- FeTaTe3 in P21/m, sheet, 1 layer: HSE06+D3(BJ) calculated band gap 0.00 eV
- ordered SrZnGe0.5Sn0.5 in P-6m2, (11-20)-oriented surface, 8.9 Å slab: MS-PBEl ionization potential 3.39 eV
- IrRuRh4Ni2Al8 in Imm2: RPA@r2SCAN formation energy -0.90 eV per atom
- Sc4Ir2Rh in R-3m, (0001) surface, 14.6 Å film: PBEsol+DMFT largest lasting moment of a d shell in the paramagnet 0.000 μB, largest instantaneous moment of a d shell 1.177 μB, mass enhancement of the quasiparticles 1.004
- LiZn2GaO4 in I-42m, neutral Li monovacancy, supercell size: 32 atoms: r2SCAN+D3(BJ) net spin moment of the cell 1 μB, largest spin moment on one atom 0.170 μB
- RuZnSn4 in I4/mcm, neutral Zn monovacancy, pure-element reservoirs, 24-atom supercell: r2SCAN+SOC (remark: doubtful: it includes the strain energy of another functional's geometry) formation energy -0.09 eV
- MgHfPtPd in F-43m, (110)-oriented surface, 9.1 Å slab: r²SCAN mean distance to the nearest neighbour 2.701 Å, distance between the film's outermost nuclei 7.185 Å, shortest distance between two atoms 2.642 Å
- V3Te2 in Fmmm: LDA density of states within about 0.4 eV of the Fermi level 0.753 states/eV per atom
- ZrTiO4 in I41md, (110) surface, 4.7 Å film: rigid-ion Morse (force field) surface energy 2.06 J/m²
- Be17Zr2 in R-3m, neutral Zr monovacancy, Be-rich limit, 38-atom supercell: HSE (remark: doubtful: it includes the strain energy of another functional's geometry) formation energy 2.81 eV
- HfTa5Mo6 in Immm: GGA-PBEsol density of states within about 0.4 eV of the Fermi level 0.882 states/eV per atom, shear modulus (Hill average) 70.30 GPa, Young's modulus (Hill average) 191.6 GPa, Poisson's ratio (Hill average) 0.363, longitudinal speed of sound in a polycrystal 4.844 km/s, transverse speed of sound in a polycrystal 2.248 km/s
- Ta2Se3 in P21/m, (010) surface, 6.7 Å film: HSE work function 4.79 eV
- Sr2H3B5O11 in C2, N substituting for O (site 6 of 6), 1 in 22: r2SCAN+rVV10 net spin moment of the cell 1 μB, largest spin moment on one atom 0.467 μB
- AgAsO3 in C2/m, (110) surface, 16.3 Å film: HSE ionization potential 7.10 eV
- La2Sc, (110) film, about 10 Å thick, with Y for the outermost La: GGA-PBEsol work function 2.89 eV
- ordered In0.625Ga0.375Te0.125Se0.875 in Pm, neutral Ga-on-Se antisite defect (site 4 of 7), supercell size: 32 atoms: HSE06+D3(BJ) calculated widest gap near the Fermi level 0.450 eV, calculated gap between filled and empty levels 0.000 eV
- Cu2SiTe4 in P-42m, Ag substituting for Cu, 1 in 8: r2SCAN+SOC (remark: doubtful: it includes the strain energy of another functional's geometry) substitution energy 0.21 eV
- MgHgS2 in Pmc21, (010) surface, 14.0 Å film: HSE mean distance to the nearest neighbour 2.451 Å, distance between the film's outermost nuclei 11.98 Å, shortest distance between two atoms 2.396 Å
- Hf2PdNi3Al2 in P-4m2, neutral Ni-on-Hf antisite defect, pure-element reservoirs, 32-atom supercell: HSE (remark: doubtful: it includes the strain energy of another functional's geometry) formation energy 1.81 eV
- In5Ge in Cmmm, (010) surface, 8.2 Å film: MACE-MPA-0 (machine-learned potential) surface energy 0.26 J/m²
- Gd2O2Te in I4/mmm, (101)-oriented surface, 3.7 Å slab: HSE net magnetic moment 2.80 μB per atom
- ordered InAs0.4P0.4Sb0.2 in P1: r²SCAN hole mass (harmonic mean over directions) 0.077 m_e, energy of mixing from In5As4Sb and In5P4Sb in the I-4 structure 1.468 meV/atom
- Ir5RhAl6 in Cmmm, neutral interstitial N atom, supercell size: 36 atoms: GGA-PBEsol density of states within about 0.4 eV of the Fermi level 0.263 states/eV per atom
- ZrPtIn in F-43m: r²SCAN (remark: doubtful: the average over energy may be far from the value at the Fermi level itself, and can even change the other way) density of states within about 0.4 eV of the Fermi level 1.217 states/eV per atom